Hf₃RuZn₂ (No. 123) / PET-OMAD-S (machine-learned potential) / ΔHf -0.38 eV/atom
ordered PbHf₀.₅Ti₀.₅O₃ (No. 44) / GGA-PBEsol / ΔHf -2.40 eV/atom
InYScAl (No. 216) / rSCAN / ΔHf -0.49 eV/atom
Na₂PbCl₄ (No. 65) / DFT-LDA (remark: doubtful: it includes the strain energy of another functional's geometry) / ΔHf -1.63 eV/atom
MgCdHgTe₃ (No. 8) / r²SCAN-L (remark: doubtful: it includes the strain energy of another functional's geometry) / ΔHf -0.55 eV/atom
La6Zn4AlSn (I4/mmm) / AM05 (remark: doubtful: it includes the strain energy of another functional's geometry) / ΔHf -0.32 eV/atom
MgCu2ZrTe4 (I-42m) / r²SCAN+rVV10 / ΔHf -0.52 eV/atom
Y2OS2 (Cmc21) / r²SCAN+D3(BJ) / ΔHf -3.02 eV/atom